Calculated properties

transition-state theory on rev-vdW-DF2//r²SCAN+rVV10 gives the reaction C8H20NSi* → CH2* + C7H18NSi* at a full inhibitor layer of butyl(dimethylamino)dimethylsilane (bound by SiMe2(nBu)(NMe2) → SiC8H20N* + ½ H2; 1.3 per nm²) on Cu(111) (clean surface) (1.48 nm² supercell) (remark: r2SCAN+rVV10 missed its lab check on layers' densities and losses; an unconfirmed saddle; other bonds change too; the saddle may be that of another motion; with estimated vibrations) a Arrhenius activation energy of the forward reaction (250 °C) of 1.60 eV, a log10 of the rate constant of the forward reaction in s⁻¹ (250 °C) of -1.9 and a log10 of the forward rate per site in s⁻¹, ignoring the reverse reaction (250 °C) of -1.9.
transition-state theory on ωB97M-V//r²SCAN+rVV10 predicts that the reaction C4H9S* + H* → BuSH at a full inhibitor layer of butanethiol (bound by BuSH + OH* → C4H9S* + H2O; 5.8 per nm²) on hydroxylated (0001) surface of hexagonal La₂O₃ with 10.0 OH groups per nm² (1.20 nm² supercell) (remark: r2SCAN+rVV10 missed its lab check on layers' densities and losses; the slab has a lower form; the surface has many forms, and lower ones may exist) has a Arrhenius activation energy of the forward reaction (250 °C) of 0.87 eV, a log10 of the rate constant of the forward reaction in s⁻¹ (250 °C) of 4.5, a log10 of the reverse rate constant in s⁻¹ (250 °C) of 11.0, a Arrhenius activation energy of desorption of the gaseous product (250 °C) of 0.96 eV and a log10 of the rate constant of desorption of the gaseous product in s⁻¹ (250 °C) of 8.6.
transition-state theory on rev-vdW-DF2//r²SCAN+rVV10 predicts that the reaction C2H5S* → C2H5* + S* at a full inhibitor layer of diethyl disulfide (bound by Et2S2 → 2 C2H5S*; 2.5 per nm²) on Ru(0001) (clean surface) (1.57 nm² supercell) (remark: r2SCAN+rVV10 missed its lab check on layers' densities and losses; with estimated vibrations) has a Arrhenius activation energy of the forward reaction (250 °C) of 0.47 eV, a log10 of the rate constant of the forward reaction in s⁻¹ (250 °C) of 8.6 and a log10 of the forward rate per site in s⁻¹, ignoring the reverse reaction (250 °C) of 8.6.
transition-state theory on HSE06-D3(BJ)//r²SCAN+rVV10 predicts that the reaction C8H11O3Si* + H* → C8H12O3Si at a full inhibitor layer of trimethoxy(phenyl)silane (bound by SiPh(OMe)3 + H* → SiC8H11O2* + CH4O; 1.8 per nm²) on amorphous Al₂O₃ with 7.2 OH per 100 Å² of surface (1.11 nm² supercell) (remark: r2SCAN+rVV10 missed its lab check on layers' densities and losses; one patch of a glass that a learned potential made; the slab has a lower form) has a Arrhenius activation energy of the forward reaction (250 °C) of 0.59 eV, a log10 of the rate constant of the forward reaction in s⁻¹ (250 °C) of 7.3, a log10 of the reverse rate constant in s⁻¹ (250 °C) of 12.8, a Arrhenius activation energy of desorption of the gaseous product (250 °C) of 1.46 eV and a log10 of the rate constant of desorption of the gaseous product in s⁻¹ (250 °C) of 6.1.
transition-state theory on optB88-vdW//r²SCAN+rVV10 gives the reaction C7H18NO2Si* → C3H8N* + C4H10O2Si* at a full inhibitor layer of (3-aminopropyl)triethoxysilane (bound by APTES → SiC7H18NO2* + C2H5O*; 1.3 per nm²) on bare W(110) (1.48 nm² cell) (remark: r2SCAN+rVV10 missed its lab check on layers' densities and losses; with estimated vibrations) a Arrhenius activation energy of the forward reaction (250 °C) of 0.78 eV, a log10 of the rate constant of the forward reaction in s⁻¹ (250 °C) of 5.7 and a log10 of the forward rate per site in s⁻¹, ignoring the reverse reaction (250 °C) of 5.7.
transition-state theory on rev-vdW-DF2//r²SCAN+rVV10 predicts that the reaction C3H4F3S* → C3H4F3* + S* at a full inhibitor layer of CF3C2H4SH (bound by CF3C2H4SH → C3H4SF3* + ½ H2; 5.9 per nm²) on Mo(110) (clean surface) (1.54 nm² supercell) (remark: r2SCAN+rVV10 missed its lab check on layers' densities and losses; the top and products are at different molecules of the layer; with estimated vibrations) has a Arrhenius activation energy of the forward reaction (250 °C) of 0.54 eV, a log10 of the rate constant of the forward reaction in s⁻¹ (250 °C) of 8.3 and a log10 of the forward rate per site in s⁻¹, ignoring the reverse reaction (250 °C) of 8.3.
transition-state theory on rev-vdW-DF2//r²SCAN+rVV10 gives the reaction C2H6ClOSi* + H* → C2H7ClOSi at a full inhibitor layer of dichlorodimethylsilane (bound by SiMe2Cl2 + H* → SiC2H6Cl* + HCl; 3.3 per nm²) on amorphous HfO₂ with 6.7 OH per 100 Å² of surface (1.19 nm² supercell) (remark: r2SCAN+rVV10 missed its lab check on layers' densities and losses; one patch of a glass that a learned potential made; the saddle may be that of another motion) a Arrhenius activation energy of the forward reaction (250 °C) of 0.61 eV, a log10 of the rate constant of the forward reaction in s⁻¹ (250 °C) of 8.0 and a log10 of the reverse rate constant in s⁻¹ (250 °C) of 11.4.
transition-state theory on r²SCAN+rVV10 gives the reaction C4H9S* → C4H8 + SH* at a full inhibitor layer of butanethiol (bound by BuSH + OH* → C4H9S* + H2O; 5.7 per nm²) on wurtzite CoO(0001) with 5.7 bridging OH per nm² (a model of cobalt's native oxide) (1.40 nm² cell) (remark: this method missed its lab check on layers' densities and losses; a lower path may exist; a structure isn't fully relaxed) a Arrhenius activation energy of the forward reaction (250 °C) of 1.92 eV, a log10 of the prefactor of the forward reaction in s⁻¹ (250 °C) of 13.7, a log10 of the rate constant of the forward reaction in s⁻¹ (250 °C) of -4.8 and a log10 of the reverse rate constant in s⁻¹ (250 °C) of 1.5.
transition-state theory on rev-vdW-DF2//r²SCAN+rVV10 gives the reaction C3H9OSi* + H* → C3H10OSi at a full inhibitor layer of (dimethylamino)trimethylsilane (bound by SiMe3(NMe2) + H* → SiC3H9* + C2H7N; 2.8 per nm²) on hydroxylated wurtzite ZnO(0001) (5.6 bridging OH/nm²) (1.44 nm² supercell) (remark: r2SCAN+rVV10 missed its lab check on layers' densities and losses; the polar slab has an unscreened field; the saddle may be that of another motion) a Arrhenius activation energy of the forward reaction (250 °C) of 1.37 eV, a log10 of the rate constant of the forward reaction in s⁻¹ (250 °C) of 0.1 and a log10 of the reverse rate constant in s⁻¹ (250 °C) of 9.3.